First-principles data

| compound | system | functional | remark | standard deviation of the whole ESR pattern from In, Ga and H hyperfine splittings [mT] | standard deviation of the whole ESR pattern from In, Ga and H hyperfine splittings (without the nucleus that adds most) [mT] | participation ratio of the spin (as a share of a cell of about 170 atoms) |
|---|---|---|---|---|---|---|
| amorphous phase of InGaZnO4 (3 K/ps quench) | O vacancy (charge +1; the missing O was bonded to 1 Ga and 3 Zn; nearest metals Ga at 1.8 Å, Zn at 2.1 Å, Zn at 2.9 Å, Zn at 3.1 Å and Ga at 3.3 Å) | LAK on r2SCAN geometries | not checked against measurements; a learned potential made the glass; it may ionize in a larger cell; this form is never the stable one in HSE06 | 93.4 | 7.3 | 0.032 |